Calculated properties

Calculations on BaFe2PAs (I4mm) with SevenNet-0 (machine-learned potential) yield an E_form of -0.75 eV/atom.
With MACE-MPA-0+D3(BJ) (machine-learned potential), we obtain for GeSn2N4 (Pm) an E_form of 0.06 eV/atom.